Computed values

| Crystal | Symmetry | System | Theory | Remark | Result |
|---|---|---|---|---|---|
| beta-Si3N4 | P63/m | Ti on Si's site | HSE06 hybrid DFT | this method missed its lab check on levels | ZPL (h⁺ capture at q = -1) 3.58 eV; E_rel (h⁺ capture at q = -1) 0.76 eV; average phonon energy ⟨ħω⟩ for hole trapping at a defect of charge -1 108 meV; Huang–Rhys factor (lower bound) for hole capture in the -1 charge state 7.0; classical hole capture barrier from the configuration coordinate diagram (initial charge -1) 2.63 eV; vertical emission energy for radiative hole capture by the -1 state 2.82 eV |
| gas-phase dissociative ionization e⁻ + WMe5 → WMe4 + CH3⁺ + 2 e⁻ | - | - | PBE0-D3(BJ)//ωB97X-D3(BJ) | not checked against measurements | thermochemical threshold Eth(0 K) 11.66 eV |
| gaseous W(CO)2 | - | name: dicarbonyltungsten | CCSD(T)//ωB97X-D3(BJ) | not checked against measurements; a ground state's spin is unsure | adiabatic IE 7.34 eV |
| MgO | - | oxygen–magnesium divacancy, charge -1, spin 1/2, about C4v symmetry, nucleus: Mg with 5 O at 2.04 to 2.09 Å, with the most spin | PBEsol on HSE06 geometries | the isotropic part lacks core polarization | isotropic part of the ²⁵Mg hyperfine tensor -23.2 MHz; b(²⁵Mg) = (A∥ − a)/2 -1.91 MHz |
| aqueous reaction of water with the GaAs model cluster Ga(OH)2(H2O)-AsH2 that breaks the Ga–As bond | - | hydrolysis in pure water, 4 additional explicit water molecules | LC-ωPBE-D3(BJ)/SMD//B3LYP-D4 | this method missed its lab check; the change with temperature is unreliable; the metal has fewer neighbors than in many solids, so may react far more easily than its film; the metal may hold too few waters; ωB97M-V's barriers on metals are below measured ones | log10 of the reaction rate per bond in 1/s from the Eyring equation for pure water at 80 °C 2.3; log10 of the reaction rate per bond in 1/s from the Eyring equation for pure water at 160 °C 2.2 |
| hydroxylated monoclinic HfO2(-111) with 2.3×10¹⁴ cm⁻² terminal and 2.3×10¹⁴ cm⁻² bridging OH groups | - | reaction O-Hf(NEtMe)3* → O-Hf(NEtMe)(NMeCHMe)* + HNEtMe (hydrogen transfer between ligands; following O-H* + Hf(NEtMe)4 → O-Hf(NEtMe)3* + HNEtMe; the grafted Hf is bonded to two O of the surface), surface cell area 1.31 nm² | HSE06-D3(BJ)//r2SCAN+rVV10 | not checked against measurements | E_act, measured from the start of the reaction coordinate 1.56 eV; ΔE‡_rev (adsorbed products) 0.48 eV; overall energy barrier including desorption (largest rise from any state to a later one) 2.31 eV |
| bixbyite In2O3 | - | sulfur on the oxygen site | HSE06 hybrid DFT | an unsure finite-size correction; the host's gap may be too narrow | transition level ε(6+/4+) measured from the VBM 0.91 eV; transition level ε(6+/4+) measured down from the CBM 1.70 eV |
| Ge(OMe)4 adsorbed on hydroxylated α-Al2O3(0001), with 15.3 bridging OH per nm² | - | molecular adsorbate, areal density 0.73 nm⁻² | ωB97M-V//r2SCAN+rVV10 | not checked against measurements | adsorption energy, defined as E(adsorbate/surface) − E(surface) − E(free adsorbate) -1.04 eV |
| gaseous SnF2(NH2)⁺ | - | singlet, cation of: amidodifluorotin | ωB97X-D3(BJ) | a structure keeps a stray imaginary mode | Hirshfeld atomic charge of Sn 1.22 e; Hirshfeld charge per F atom -0.17 e; net charge on the amido ligand from Hirshfeld population analysis 0.13 e |
| gaseous Hf(NMe2)2(OH)⁻ | - | singlet, anion of: bis(dimethylamido)(hydroxo)hafnium | ωB97X-D3(BJ) | - | distance between the central Hf atom and a coordinating N atom 2.076 Å; Hf-O internuclear distance 1.986 Å; N–Hf–N angle 111 deg; N-Hf-O bond angle (min.) 118 deg; widest N–Hf–O angle 123 deg |
| gas-phase DEA reaction CF3CH2CHF2 + e⁻ → CHF2CHCF3⁻ + H | - | parent molecule: 1,1,1,3,3-pentafluoropropane | B2GP-PLYP-D3(BJ)//ωB97X-D3(BJ) | not checked against measurements | thermochemical threshold Eth(0 K) 2.00 eV |
| amorphous InGaZnO4 of low density (4.75 g/cm³) | - | O atom (bonded to 1 In, 1 Ga and 1 Zn at 1.87 to 2.10 Å), defect-free, quenched sample 7 | HSE06 on r2SCAN geometries | such values missed their lab check; a learned potential made the glass | C_Q(¹⁷O) 5.12 MHz |
| F-substituted InGaZnO4 (R3m, 6.25% of the O sublattice, 3.1×10²¹ cm⁻³) | - | crystal with Ga and Zn in separate layers, periodic array of neutral dopants, site beside 1 Ga and 3 Zn, at the undoped r2SCAN lattice, site symmetry 3m, no spin-orbit coupling | HSE06 on r2SCAN geometries | this method missed its lab check; another form is close in energy, and other methods may prefer it | computed ΔEg on doping (host-like band edges) -0.166 eV |
| t-KNbO3(001) (space group P4mm) between TiC(001) electrodes in short circuit | - | 17 cation planes thick, ending in KO, rock-salt TiC strained to fit the film, abrupt single-domain model, at the interface that the polarization points away from | r2SCAN+rVV10 | not checked against measurements; the electrode is strained by up to 8.1% | N_contacts/A for O(film)–Ti(electrode) 6.3 per nm²; shortest O(film)–Ti(electrode) distance 1.86 Å; average length of interfacial contacts between O atoms of the film and Ti atoms of the electrode 1.86 Å; N_contacts/A for K(film)–Ti(electrode) 31.7 per nm²; shortest K(film)–Ti(electrode) distance 3.12 Å; average length of interfacial contacts between K atoms of the film and Ti atoms of the electrode 3.40 Å |
| Cl atom transfer from adsorbed TiCl4 to the Al-terminated Al3Ti(110) surface, leaving TiCl3* | - | - | rev-vdW-DF2 | this method puts whole depositions too far uphill | energy of reaction with all species adsorbed separately 0.41 eV |
| gas-phase reaction Pt(CH3)2(CO)2 + HCl → Pt(CH3)Cl(CO)2 + CH4 | - | - | PW6B95-D3(BJ)//ωB97X-D3(BJ) | the same calculation in ωB97M-V missed its lab check on activation energies | ΔH‡ (298 K, singlet path, vs. separated reactants) 83.1 kJ/mol |